Formula, Symmetry, System, Functional, Remark, Result
CrMoN2, Cm, -, DFT (PBEsol), -, volume per atom 8.9 Å³/atom
CoBi, P63/mmc, -, PET-OMat-S (machine-learned potential), -, volume per atom 19.0 Å³/atom
SnMgO2, Imma, (001) in-plane biaxial strain of +1%, rev-vdW-DF2, -, cell parameter a 5.576 Å; b-axis length 5.630 Å; c lattice constant 8.688 Å; mass density 4.262 g cm⁻³; avg. NN distance rNN 2.069 Å; shortest bond length from O to its first coordination sphere 2.013 Å
NbOCl3, P-421m, +2.4% uniaxial strain along [100], HSE06@PBE, -, computed minimum direct band gap 4.596 eV
La4Al3FeO12, Im-3m, "+2.4% biaxial strain in (001), no Poisson relaxation", DFT (PBE), -, avg. NN distance rNN 2.070 Å; shortest bond length from Al to its first coordination sphere 1.851 Å; first-shell Al bond distance (max.) 1.954 Å
GeSi4C4Sn, P3m1, -, DFT (r2SCAN), -, DOS near EF (about ±0.2 eV) 0.121 states/eV per atom
andalusite (Al2SiO5), -, (001) in-plane biaxial strain of -2.25%, DFT (PBE), -, first-shell O bond distance (max.) 1.845 Å; out-of-plane strain normal to (001) 1.377 %
BaSrTi2O6, Cm, -1% uniaxial strain along [100], PET-MAD-S 1.6 (machine-learned potential), -, volume per atom 12.4 Å³/atom
FeCoPdNi, Pmmm, (100) in-plane biaxial strain of +3%, CHGNet 0.3.0 (machine-learned potential), -, strain energy 3.771 meV atom⁻¹; average of the two in-plane principal stresses (tension taken as positive) 1.472 GPa
ordered Sc0.5Ga0.5N, P3m1, -, DFT (PBEsol), -, electron effective mass m* 0.21 mₑ
Ga6PAs5, Cm, -, DFT (r2SCAN), -, E_form -0.46 eV atom⁻¹
Li4AuCuSb2, R3m, "+3% biaxial strain in (0001), no Poisson relaxation", rev-vdW-DF2, -, computed E_gap 0.00 eV
CoTiNi2Ge4, Pm, "+3% biaxial strain in the (100) plane, other dimensions held", DFT (PBEsol), -, DOS near EF (about ±0.2 eV) 0.550 states/eV per atom; strain energy 18.67 meV atom⁻¹; average of the two in-plane principal stresses (tension taken as positive) 6.693 GPa
ScTaO4, P-4m2, -, DFT (r2SCAN), -, volume per atom 10.5 Å³/atom
Cu2CN2, I4/mmm, (100) in-plane biaxial strain of -0.75%, DFT (PBEsol), -, strain energy 0.828 meV atom⁻¹; average of the two in-plane principal stresses (tension taken as positive) -1.382 GPa
Sc2GaN3, Immm, -, RPBE, -, electron effective mass m* 0.39 mₑ
θ-Ga2Cu, -, -, DFT (r2SCAN), -, DOS near EF (about ±0.2 eV) 0.295 states/eV per atom; mean carrier speed at the Fermi energy 11.43 10⁵ m/s
Sr2HfTiO6, P4/mmm, +3% biaxial strain in the (110) plane, DFT (PBE), doubtful, orientationally averaged effective hole mass (harmonic average) 1.392 mₑ
Pb2NiMoO6, Fm-3m, -, DFT (PBE), -, largest local magnetic moment (spin contribution) 1.613 μB
Mo2CoS4, C2/m, -, DFT (PBE), -, computed E_gap 0.00 eV
PbGeBr6, P312, at the lattice parameters of PbSnBr6, hybrid DFT (HSE06), -, computed minimum direct band gap 2.330 eV
Sn2GeS3, P-3m1, -, DFT (PBE), -, compression modulus 56 GPa
BiSbSeTe2, Imm2, "uniaxially strained by +2.25% along [100], zero transverse strain", PBE+D3(BJ), -, DOS near EF (about ±0.2 eV) 0.619 states/eV per atom
antifluorite Rb2Se, Fm-3m, (110) in-plane biaxial strain of +2.4%, r2SCAN+D3(BJ)-ATM, -, static εr 5.8